compound; space group; method; calculated surface band gap [eV]
Mg3Be8Al6Ge2N16; C2/m, monoclinic; a search for surface states (r2SCAN); 2.72